DFT results

We ran PBEsol ΔSCF on HSE06 geometries on an Al atom (bonded to 4 O at 1.71 to 1.81 Å; 1.9 Å from the defect's centre; 1.9 Å into the amorphous Al2O3 from the interface) at an O vacancy (charge +2; at the interface) in a stack of Al₂O₃/cation-terminated In₀.₅Ga₀.₅As(001) (remark: atoms' shifts narrowly missed their lab check; one small model of the interface; the alloy is an ordered stand-in; the frozen core made Al's shifts 12% off in test molecules) and found that its ΔBE (Al 2p, same atom, with defect minus without) is 0.99 eV, its Al 2p core-level shift in the initial-state approximation, with respect to the same atom in the absence of the defect is 0.94 eV and its final-state contribution to the Al 2p core-level shift relative to the same atom without the defect is 0.05 eV.

We ran B3LYP-D4/C-PCM on the aqueous cleavage of the Si-O bond of Si(OSiH3)(OH)2-OSiH3 (a cluster model of SiO2) by HF2⁻ (2 further explicit waters, etchant at 1 mol/L, associative path) (remark: this method missed its lab check) and found that its Gibbs free energy increase at 25 °C between the two points that define the ωB97M-V barrier is 53.9 kJ/mol.